Simulation summary

[harmonic transition-state theory on r²SCAN+rVV10//rev-vdW-DF2] dissociation of adsorbed HI into adsorbed H and I on Si-terminated tetragonal MoSi2(112) (remark: the same calculation in rev-vdW-DF2 missed its lab check on barriers): log₁₀ of the forward rate constant k_f (s⁻¹) at 200 °C = 11.8, log₁₀ of the forward rate constant k_f (s⁻¹) at 300 °C = 11.8, log₁₀ of the forward rate constant k_f (s⁻¹) at 400 °C = 11.8, log10 of the backward rate constant in site⁻¹ s⁻¹ at 300 °C and unit coverages = -4.5, log10 of the reactive sticking probability at 300 °C = -0.3
[HSE06 on r²SCAN geometries] amorphous Ga-Zn mixed oxide with a molar Ga-to-Zn ratio of 1:1, Ga atom (bonded to 4 O; 3.73 Å from the defect) at an O vacancy holding one H (charge -1; as H on metal; the missing O was bonded to 2 Ga and 1 Zn; nearest metals Ga at 1.9 Å, Zn at 1.9 Å, Ga at 2.4 Å, Zn at 3.2 Å and Ga at 3.3 Å) (remark: such values missed their lab check; a learned potential made the glass; metals trap two of the electrons, and in HSE06 such forms are almost never as stable as charge +1): ⁷¹Ga QCC (C_Q) = 15.9 MHz